| compound | symmetry | method | mean electron mass [m_e] |
|---|---|---|---|
| ordered Cd0.4Hg0.2Zn0.4Te | Cm | r²SCAN | 0.08 |